DFT results

compound  space group  theory  result
YZrAg4  Cmmm  PET-OMat-S (machine-learned potential)  GH 30.25 GPa; modulus of elasticity (Hill average) 81.21 GPa; ν_VRH 0.342; vL (polycrystal) 3.903 km/s; vt (polycrystal) 1.911 km/s; θD from elastic constants 233.7 K
NbCo5  P-62m  PET-OMat-S (machine-learned potential)  GH 80.37 GPa; modulus of elasticity (Hill average) 209.3 GPa; C11 285.8 GPa; C12 143.6 GPa; C13 103.2 GPa; C33 317.2 GPa
Zn5Se4Te  R3m  Stillinger-Weber (force field)  GH 31.42 GPa; modulus of elasticity (Hill average) 82.62 GPa; C11 137.7 GPa; C12 61.76 GPa; C13 44.94 GPa; C33 102.8 GPa
ordered KLiSe0.5Te0.5  P4mm  DFT-LDA  GH 15.76 GPa; modulus of elasticity (Hill average) 39.58 GPa; C11 52.94 GPa; C12 10.61 GPa; C13 18.65 GPa
Ta2Nb2Pt  Cm  PET-OMat-S (machine-learned potential)  GH 63.03 GPa; modulus of elasticity (Hill average) 170.9 GPa; ω_max(Γ) of the simulation cell 224.9 cm^-1; mixing energy relative to Ta4Pt and Nb4Pt in the I4/m structure -1.539 meV/atom; ν_VRH 0.355; vL (polycrystal) 4.488 km/s
YCuP  P-6m2  SevenNet-0 (machine-learned potential)  GH 29.86 GPa; modulus of elasticity (Hill average) 79.48 GPa; C11 132.5 GPa; C12 59.93 GPa; C13 52.45 GPa; C33 113.2 GPa
Sc2InYN4  R-3m  PET-OMat-S+D3(BJ) (machine-learned potential)  GH 114.9 GPa; modulus of elasticity (Hill average) 284.5 GPa; C11 351.5 GPa; C12 104.7 GPa; C13 94.01 GPa; C33 342.3 GPa
YSc3C2Se2  P3m1  SevenNet-0 (machine-learned potential)  GH 61.83 GPa; modulus of elasticity (Hill average) 156.4 GPa; C11 178.1 GPa; C12 63.90 GPa; C13 72.55 GPa; C33 234.0 GPa
Li2AlGaSe4  I-4  PET-OMAD-S (machine-learned potential)  GH 16.72 GPa; modulus of elasticity (Hill average) 43.70 GPa; C11 53.18 GPa; C12 25.38 GPa; C13 32.75 GPa; C33 52.27 GPa
TaTiW2  P2/m  SevenNet-0 (machine-learned potential)  GH 38.14 GPa; modulus of elasticity (Hill average) 108.0 GPa; ν_VRH 0.416; vL (polycrystal) 4.224 km/s; vt (polycrystal) 1.600 km/s; θD from elastic constants 211.8 K
LaZn2GaAl  Imm2  MACE-MPA-0 (machine-learned potential)  GH 44.72 GPa; modulus of elasticity (Hill average) 110.8 GPa; ν_VRH 0.239; vL (polycrystal) 4.640 km/s; vt (polycrystal) 2.719 km/s; θD from elastic constants 330.0 K
TaVMoCu  F-43m  PET-OMat-S (machine-learned potential)  GH 33.37 GPa; modulus of elasticity (Hill average) 94.10 GPa; C11 193.0 GPa; C12 164.8 GPa; C44 58.64 GPa; ν_VRH 0.410
V4LiCuC2  P-6m2  PET-MAD-S 1.6 (machine-learned potential)  GH 50.66 GPa; modulus of elasticity (Hill average) 132.8 GPa; C11 270.1 GPa; C12 82.11 GPa; C13 52.07 GPa; C33 172.7 GPa
GeC3  Imm2  DFT (PBEsol)  GH 233.8 GPa; modulus of elasticity (Hill average) 540.5 GPa; ω_max(Γ) of the simulation cell 1083 cm^-1; ΔH_mix from the P63/mmc end members Ge and C 635.9 meV/atom; ν_VRH 0.156; theoretical Vickers hardness (Hv, empirical model) 35.30 GPa
V2MoRh  P4/mmm  MACE-MPA-0 (machine-learned potential)  GH 79.27 GPa; modulus of elasticity (Hill average) 212.7 GPa; C11 327.1 GPa; C12 157.9 GPa; C13 181.5 GPa; C33 320.4 GPa
KAlS2  C2  DFT (PBEsol)  GH 6.87 GPa; modulus of elasticity (Hill average) 18.15 GPa; ν_VRH 0.320; vL (polycrystal) 3.783 km/s; vt (polycrystal) 1.945 km/s; θD from elastic constants 209.3 K
ordered GaSe0.5S0.5  R3m  DFT (PBEsol)  GH 25.35 GPa; modulus of elasticity (Hill average) 64.45 GPa; C11 95.62 GPa; C12 37.43 GPa; C13 20.84 GPa; C33 78.93 GPa
ScPt2Cd  I-4m2  MACE-MPA-0 (machine-learned potential)  GH 47.10 GPa; modulus of elasticity (Hill average) 127.2 GPa; C11 185.1 GPa; C12 137.9 GPa; C13 109.0 GPa; C33 192.8 GPa
LaLu2F3At6  Cm  PET-MAD-S 1.6+D3(BJ) (machine-learned potential)  GH 14.77 GPa; modulus of elasticity (Hill average) 37.93 GPa; ν_VRH 0.284
SrAg2Se2  I4/mmm  N12  GH 18.55 GPa; modulus of elasticity (Hill average) 50.00 GPa; relative total energy (P-3m1 phase taken as zero) 56.24 meV/atom; ν_VRH 0.348; vL (polycrystal) 3.446 km/s
ScAg5  F-43m  HSE06 hybrid DFT  GH 29.81 GPa; modulus of elasticity (Hill average) 80.26 GPa; C11 119.3 GPa; C12 70.97 GPa; C44 34.29 GPa; ν_VRH 0.346
In2S2Se  I4_1md  PET-OMat-S (machine-learned potential)  GH 3.83 GPa; modulus of elasticity (Hill average) 10.70 GPa; C11 29.01 GPa; C12 16.29 GPa; C13 9.18 GPa; C33 30.38 GPa
ordered LaNi4Si0.5Ge0.5  Immm  PET-OMat-S (machine-learned potential)  GH 53.00 GPa; modulus of elasticity (Hill average) 140.4 GPa; ω_max(Γ) of the simulation cell 338.3 cm^-1; mixing energy relative to LaNi4Si and LaNi4Ge in the Cmmm structure -0.284 meV/atom; ν_VRH 0.324; vL (polycrystal) 5.031 km/s
ordered Ta0.5Nb0.5Mo  C2/m  SevenNet-0 (machine-learned potential)  GH 35.33 GPa; modulus of elasticity (Hill average) 100.7 GPa; ν_VRH 0.425; vL (polycrystal) 4.886 km/s; vt (polycrystal) 1.762 km/s; θD from elastic constants 231.8 K
Zr2In  P6_3/mmc  MACE-MPA-0 (machine-learned potential)  GH 47.65 GPa; modulus of elasticity (Hill average) 123.0 GPa; C11 154.9 GPa; C12 77.80 GPa; C13 52.26 GPa; C33 206.2 GPa
AuAgIn  F-43m  PET-OMat-S (machine-learned potential)  GH 0.59 GPa; modulus of elasticity (Hill average) 1.77 GPa; C11 62.00 GPa; C12 61.68 GPa; C44 1.30 GPa; ν_VRH 0.495
V2AuCu  P4mm  PET-MAD-S 1.6 (machine-learned potential)  GH 63.29 GPa; modulus of elasticity (Hill average) 169.0 GPa; C11 216.9 GPa; C12 164.7 GPa; C13 130.4 GPa; C33 254.5 GPa
SnGeSiN4  Imma  PET-OMat-S (machine-learned potential)  GH 160.2 GPa; modulus of elasticity (Hill average) 383.0 GPa; ν_VRH 0.196; theoretical Vickers hardness (Hv, empirical model) 24.19 GPa; vL (polycrystal) 8.323 km/s; vt (polycrystal) 5.121 km/s
HfSnGe2O8  Pmmm  PET-MAD-S 1.6 (machine-learned potential)  GH 123.5 GPa; modulus of elasticity (Hill average) 313.7 GPa; ν_VRH 0.270; vL (polycrystal) 7.326 km/s; vt (polycrystal) 4.111 km/s; θD from elastic constants 616.1 K
Rb2AsPS4  P1  MACE-MPA-0 (machine-learned potential)  GH 4.03 GPa; modulus of elasticity (Hill average) 10.92 GPa; ω_max(Γ) of the simulation cell 495.5 cm^-1; ν_VRH 0.353; vL (polycrystal) 2.624 km/s; vt (polycrystal) 1.250 km/s
CdSbO2Cl  P2_1/m  SevenNet-0+D3(BJ) (machine-learned potential)  GH 16.42 GPa; modulus of elasticity (Hill average) 44.84 GPa; ν_VRH 0.365; vL (polycrystal) 3.749 km/s; vt (polycrystal) 1.727 km/s; θD from elastic constants 220.3 K
Ga3AlN2P2  R3m  PET-OMat-S (machine-learned potential)  GH 56.89 GPa; modulus of elasticity (Hill average) 143.2 GPa; C11 168.6 GPa; C12 51.06 GPa; C13 58.34 GPa; C33 227.8 GPa